| Compound | Space group | Case | Theory | Volume [Å³ per atom] |
|---|---|---|---|---|
| SrHfO3 | P4/mbm, tetragonal | (110)-plane biaxial strain: -3% | PBE | 13.3 |